Simulation summary

crystal, space group, system, functional, remark, result
GaAs, "F-43m, no. 216", "sheared along [11-2] on (111) with all other stress components relaxed to a constant 2 GPa hydrostatic tension, stress and strain in excess of their hydrostatic values", r2SCAN, on a coarse k-mesh that may miss the band edges, band gap at the r2SCAN maximum stress 0.00 eV
"Cl–Mo pair (neutral atoms, isolated)", -, "lowest-energy state found, with respect to the isolated atoms", scalar-relativistic r2SCAN, not checked against measurements, interaction energy at a separation of 0.6 Å 756.8 eV; interaction energy at a separation of 0.7 Å 466.0 eV; interaction energy at a separation of 0.8 Å 293.2 eV; interaction energy at a separation of 0.9 Å 183.7 eV; interaction energy at a separation of 1 Å 115.2 eV; interaction energy at a separation of 1.1 Å 74.17 eV
amorphous indium gallium oxide with an atomic In:Ga ratio of 1:5, -, "Ga atom (bonded to 5 O; 2.35 Å from the defect) at interstitial H (charge +1; as a hydroxyl; nearest metals Ga at 2.4 Å, Ga at 2.5 Å, In at 2.7 Å, Ga at 2.8 Å and Ga at 3.0 Å)", HSE06 on r2SCAN geometries, such values missed their lab check; a learned potential made the glass, ⁷¹Ga C_Q 7.7 MHz
clean ruthenium (0001) surface, -, "reaction [C6H5N]H* + SiH(NMe2)3 → [C6H5N]SiH(NMe2)2* + HNMe2 (SiH(NMe2)3 = tris(dimethylamino)silane) at a full inhibitor layer of aniline (bound by aniline → C6H6N* + ½ H2; 1.9 per nm²), slab cell with a surface area of 1.57 nm²", rev-vdW-DF2//r2SCAN+rVV10, not checked against measurements; other bonds change too, "reaction energy with the products still adsorbed, referenced to the separated reactants -1.89 eV; ΔE_rxn (separated reactants → separated products) -1.49 eV"
amorphous indium gallium oxide with an atomic In:Ga ratio of 1:2, -, "Ga atom (bonded to 5 O; 3.84 Å from the defect) at an O vacancy (charge 0; the missing O was bonded to 1 In and 2 Ga; nearest metals Ga at 1.6 Å, Ga at 1.7 Å, In at 2.2 Å, In at 3.3 Å and Ga at 3.5 Å)", LAK on r2SCAN geometries, such values missed their lab check; a learned potential made the glass, ⁷¹Ga C_Q 18.4 MHz
pristine (001) facet of C54-type TiSi2, -, "F atom (bonded to C; one of 2 alike) of intact adsorbed CHF3, surface coverage 0.64 nm⁻²", PBEsol ΔSCF on r2SCAN+rVV10 geometries, "its lab check passed, but had no case like this; the thin slab distorts; the surface is metastable, as it has a lower form", "F 1s BE (vs. EF, one-point calibration to experiment) 689.36 eV"
gas-phase dissociative electron attachment e⁻ + InMe2Br → InMeBr + CH3⁻, -, -, B2GP-PLYP-D3(BJ)//ωB97X-D3(BJ), not checked against measurements, thermodynamic threshold energy at 0 K 2.61 eV
polar orthorhombic (Pca21) Hf0.5Zr0.5O2 with Sr on 6.25% of the cation sites and compensating vacancies on 3.12% of the O sites, -, "(001) film at -2% biaxial strain, one quasi-random Hf15Zr15Sr2O62 cell, single domain, axis 1 the long one and 3 along the polarization as counted from fluorite", LDA, not checked against measurements, stiffness tensor element c11 409 GPa; stiffness tensor element c22 340 GPa; stiffness tensor element c33 381 GPa; stiffness tensor element c23 133 GPa; stiffness tensor element c13 149 GPa; stiffness tensor element c12 189 GPa
GaN, "P6_3mc, no. 186", "B4 structure, fully relaxed (pure) shear in the (11-22)[11-2-3] system", r2SCAN, not checked against measurements, engineering shear strain γm corresponding to the stress maximum 23.2 %
CsCl-type NiAl(110) / CsCl-type IrAl(110) junction, -, "bottom → top, ε_max = 2.3%, close-packed rows ∥", r2SCAN, this method missed its lab check; an idealized interface, work of adhesion (WoA) at the bottom NiAl/top IrAl interface 3.82 J/m²
Cu3Sn, "P6_3/mmc, no. 194", r2SCAN-optimized geometry, LAK + Boltzmann transport with a constant relaxation time, the same calculation in r2SCAN missed its lab check on Hall coefficients for a constant mean free path, "normal Hall coefficient at 295 K (low field along a, negative for n-type conduction) 1.21 ×10⁻¹⁰ m³/C; low-field ordinary Hall coeff. (295 K, B ∥ c, n-type negative) 0.701 ×10⁻¹⁰ m³/C; ordinary Hall effect (OHE) coefficient averaged over orientations at 295 K (weak field, negative for electrons) 1.04 ×10⁻¹⁰ m³/C"
non-crystalline Ta2O5 with 4.7 surface OH groups per square nanometer, -, "reaction O-H* + Ru(tmm)(CO)3 → O-Ru(CO)3(tmm·H)* (Ru(tmm)(CO)3 = tricarbonyl(trimethylenemethane)ruthenium) at a full inhibitor layer of bis(dimethylamino)dimethylsilane (bound by SiMe2(NMe2)2 + H* → SiC4H12N* + C2H7N; 3.1 per nm²), less one molecule per cell,, slab cell with a surface area of 1.27 nm²", optB88-vdW//r2SCAN+rVV10, not checked against measurements; one patch of a glass that a learned potential made; the slab has a lower form, "reaction energy with the products still adsorbed, referenced to the separated reactants -0.47 eV"